First-principles data

- [Mn(C₂H₇NO)(OH)(H₂O)₃]+ in water, octahedral, sextet, ligand bound by 1 alcohol OH and 1 amine N, protonated at coordinated alcohol O; ligand, in any protonation state: ethanolamine: B3LYP-D4/C-PCM with 12 explicit outer waters average Mn–N(amine) bond length 2.270 Å, average Mn–alcohol OH distance 2.293 Å, average manganese–hydroxide bond distance 2.097 Å, mean Mn–O(aqua) distance 2.270 Å, n_HB donated to outer-shell waters 8, hydrogen-bond number N_HB (donor: outer waters, acceptor: solute) 5